Calculated properties

At the r2SCAN+rVV10 level, the Zn_4 cluster on a 1T-HfS2 monolayer (lowest flat-lying form) shows a shortest Zn-Zn distance within the cluster of 2.35 Å, a shortest distance to a surface S atom of 2.32 Å, a net Bader charge on the cluster of 1.33 e, a net Hirshfeld spin moment on the cluster of 0.0 μB and an adhesion energy against the free cluster frozen in this shape (positive if bound) of 3.36 eV.
At the r2SCAN with a full core hole level, an O atom (neighbours Ga at 1.83 Å (which has 4 O), Ga at 1.89 Å (4 O), Zn at 2.18 Å (5 O), In at 2.50 Å (6 O); 3.86 Å from the defect) at an O vacancy (charge +2; the missing O was bonded to 3 Ga; nearest metals Ga at 1.9 Å, Ga at 2.1 Å, Ga at 2.4 Å, Ga at 3.3 Å and Ga at 3.3 Å) in non-crystalline In–Ga–Zn oxide with [In]:[Ga]:[Zn] = 1:3:2 (1 eV broadening, energy scale calibrated to ZnO's measured peak) (remark: such values missed their lab check; a learned potential made the glass; includes a lasting rearrangement of the glass) shows an onset of the O K-edge absorption (where the cross-section reaches 0.25 Mb) of 532.53 eV, a centroid of the O K-edge absorption (over 528 to 548 eV) of 538.34 eV, a peak energy of the O K-edge absorption (1st of 3 peaks) of 534.6 eV, a peak energy of the O K-edge absorption (2nd of 3 peaks) of 537.4 eV and a peak energy of the O K-edge absorption (3rd of 3 peaks) of 540.6 eV.